r2SCAN gives Bi6WO12 (R-3) a formation energy of -1.5 eV/atom.
PET-OMAD-S (machine-learned potential) predicts that Zn2Pt5Cu (I4/mmm) has a formation energy of -0.3 eV/atom.
LDA predicts that Na2Ga2SSe3 (R3m) has a formation energy of -0.2 eV/atom.
HSE06 gives LaRhAl5 (P4/mmm) (remark: doubtful: it includes the strain energy of another functional's geometry) a formation energy of -0.7 eV/atom.
RPA@r²SCAN predicts that ordered Mo1.5W0.5N (Pmm2) has a formation energy of -0.3 eV/atom.
PBEsol predicts that NbCoAg (P63/mmc) has a formation energy of 0.3 eV/atom.
r2SCAN gives MgO2 (Pa-3) a formation energy of -1.9 eV/atom. When MgO2 (Pa-3) is measured, the formation enthalpy is -148.9 kcal/mol (298 K).
r2SCAN predicts that KAlTe2 (I4/mcm) has a formation energy of -1.0 eV/atom.
HSE06 gives güggenite (MgCu2O3) a formation energy of -1.2 eV/atom.
HSE06 gives HfTa2CN2 (I4mm) a formation energy of -1.2 eV/atom.
SevenNet-0 (machine-learned potential) gives Na2POF5 (Imm2) a formation energy of -2.5 eV/atom.
PET-OMat-S (machine-learned potential) gives Ti3MoSi2 (P-3m1) a formation energy of -0.6 eV/atom.